monoclinic NaTaBr6 (C2/m, No. 12), 2D form, 2 ML; HISS+SOC (remark: doubtful); hole mass (harmonic mean over directions): 2.667 m_e
monoclinic ordered LuTe0.5Se0.25S0.25 (P2/m, No. 10); PET-OMAD-S (machine-learned potential); shear modulus (Hill average): 26.33 GPa; Young's modulus (Hill average): 69.75 GPa; highest zone-centre vibration of the computed cell: 312.3 cm⁻¹; Poisson's ratio (Hill average): 0.325; longitudinal speed of sound in a polycrystal: 3.289 km/s; transverse speed of sound in a polycrystal: 1.676 km/s
tetragonal CsRbCuAuCl6 (I-4m2, No. 119); hybrid DFT (HSE06); computed band gap: 1.36 eV
RuCo2Ni (P4/mmm); DFT (PBEsol); formation energy: 0.15 eV per atom